Calculated properties

copper cadmium gallium sulfide (CuCd2GaS4) (I-42m), uniaxially strained by -1% along [001]
functional: PBEsol
hole effective mass m_h* harmonically averaged over directions: 0.392 m0
strain-induced change in total energy: 0.310 meV/atom
tension-positive uniaxial stress: -0.427 GPa

33R-SiC, -1.2% (10-10) biaxial strain
functional: r2SCAN
hole effective mass m_h* harmonically averaged over directions: 0.580 m0
strain-induced change in total energy: 5.547 meV/atom
mean in-plane stress σ_∥ (positive = tensile): -7.211 GPa
lab value: unstrained SiC (alpha, wurtzite, P63mc): hole mass = 1 m_e (300 K)

Ge3 N4 O2 Si1 (P1), +4.5% (001) biaxial strain
functional: r2SCAN+rVV10
hole effective mass m_h* harmonically averaged over directions: 4.196 m0

Br4 Cl2 Ge3 (P-3m1), +1.2% (0001) biaxial strain
functional: r2SCAN+rVV10
remark: doubtful
hole effective mass m_h* harmonically averaged over directions: 1.148 m0

Au2 Cd1 S2 Se2 Si1 (C2)
functional: r2SCAN
remark: doubtful
hole effective mass m_h* harmonically averaged over directions: 0.913 m0

scandium tungsten nitride (ScWN3) (R3c)
functional: vdW-DF3-opt1
remark: doubtful
hole effective mass m_h* harmonically averaged over directions: 0.822 m0

C5H8O3 (C2/c)
functional: optB88-vdW
remark: doubtful
hole effective mass m_h* harmonically averaged over directions: 3.114 m0

COTe (R3m), +1% uniaxial strain along [11-20]
functional: rVV10
remark: doubtful
hole effective mass m_h* harmonically averaged over directions: 1.412 m0